compound & symmetry & case & method & remark & result \\
\hline
Pt3Ti & Pm-3m & (100) surface, L12 structure, 15.7 Å slab, relaxed in the 1×1 cell, cut between atomic planes 1.96 Å apart, with Pt and Ti outermost on one side and Pt on the other, on the side cut with Pt and Ti outermost, for the Pt atom 1.96 Å below the outermost atom & r2SCAN & - & outward displacement from the bulk site 0.00 Å; lateral displacement from the bulk site 0.00 Å; Bader charge -0.55 e; shortest Pt-Pt distance 2.739 Å \\
Ni & Fm-3m & A step (close-packed, with a square microfacet) on the (111) surface, unreconstructed, one layer high, from the vicinal (223) surface with terraces 9.9 Å wide, for the Ni atom with 7 neighbours within 2.94 Å & PBEsol & - & outward displacement from the bulk site (normal to the vicinal surface) -0.10 Å; mean change in its bond lengths from the bulk -1.8 %; centre of its occupied d states (relative to the Fermi level) -1.66 eV; atomic magnetic moment 0.74 μB \\
O$_{3}$SrTi & Pm$\bar{3}$m & (111) surface plane, cubic perovskite structure, 15.8 Å slab, relaxed in the 1×1 cell, a cut that shares one atomic plane's atoms between the two sides, with O outermost on one side and Sr and O on the other, on the side cut with O outermost, for the outermost O atom & r2SCAN & in r2SCAN the structure is unstable, or nearly so, even before it's strained; may depend on the slab's thickness & outward displacement from the bulk site -0.24 Å; lateral displacement from the bulk site 0.24 Å; Bader charge -1.08 e; shortest O-Ti distance 1.686 Å \\
TaN & Fm-3m & (111) surface, 17.8 Å slab, relaxed in the 1×1 cell, cut between atomic planes 1.27 Å apart, with Ta outermost on one side and N on the other, on the side cut with Ta outermost, for the N atom 1.11 Å below the outermost atom & r2SCAN & in r2SCAN the structure is unstable, or nearly so, even before it's strained; may depend on the slab's thickness; the slab may have begun to change phase, so it may depend on the thickness; the clean faces are a reconstruction, which may need heat to form; the slab has begun to turn into another phase & outward displacement from the bulk site 0.32 Å; lateral displacement from the bulk site 1.77 Å; Bader charge -1.89 e; shortest N-Ta distance 2.11 Å \\